First-principles data

## gaseous ZrCl4⁺, doublet, cation of: zirconium tetrachloride
ωB97X-D3(BJ) results
zero-point energy: 0.133 eV
lowest harmonic wavenumber: 57 cm-1
highest harmonic wavenumber: 495 cm-1

## gaseous GaCl3(C2H4)⁻, doublet, anion of: trichloro(ethylene)gallium
ωB97X-D3(BJ) results
zero-point energy: 1.483 eV

## gaseous SiPhF3⁻, doublet, anion of: trifluoro(phenyl)silane
ωB97X-D3(BJ) results
remark: the ion is at best metastable
zero-point energy: 2.633 eV

## gaseous SnBr2⁻, doublet, anion of: tin dibromide
ωB97X-D3(BJ) results
zero-point energy: 0.029 eV

## gaseous AlMe2(OMe), name: methoxodimethylaluminium
ωB97X-D3(BJ) results
zero-point energy: 3.092 eV

## gaseous Se(NMe2)2, name: bis(dimethylamido)selenium
ωB97X-D3(BJ) results
zero-point energy: 4.513 eV

## gaseous CuFCl⁻, singlet, anion of: chlorofluorocopper
ωB97X-D3(BJ) results
zero-point energy: 0.070 eV

## gaseous TiF4(NHMe2)⁻, doublet, anion of: (dimethylamine)tetrafluorotitanium
ωB97X-D3(BJ) results
zero-point energy: 2.795 eV